{"formula": "Fe on Ga's site with added H near the interface of amorphous SiO2 on amorphous InGaZnO4", "case": "2.6 Å into the amorphous InGaZnO4 from interface 1", "xc": "DFT-r2SCAN", "remark": "one site in one model; shallow levels aren't counted; includes a wider rearrangement of the stack", "stable charge state at the VBM of amorphous InGaZnO4 [e]": 3, "stable charge state with the Fermi level at the conduction band minimum of a-InGaZnO4 [e]": 1}
{"formula": "near-interface aluminum vacancy in a-Al2O3/a-InGaZnO4", "case": "1.8 Å into the amorphous Al2O3 from interface 1", "xc": "HISS", "remark": "one site in one model; shallow levels aren't counted; includes a wider rearrangement of the stack", "stable charge state at the VBM of amorphous InGaZnO4 [e]": 0.00, "stable charge state with the Fermi level at the conduction band minimum of a-InGaZnO4 [e]": -3}